crystal & symmetry & functional & birefringence & refractive index \\
\hline
Ca3Nb2O8 & I41/a & r2SCAN, of the electrons alone, at long wavelengths & 0.013 & 2.022 \\
Ba2Mo3O10 & C2/m & HSE06, on the structure from r2SCAN+U, of the electrons alone, at long wavelengths & 0.356 & 2.383 \\
Lu$_6$TeO$_{12}$ & R$\bar{3}$ & r2SCAN, of the electrons alone, at long wavelengths & 0.022 & 1.990 \\
Zn3PBr3 & Pm & HSEsol, of the electrons alone, at long wavelengths & 0.065 & 2.102 \\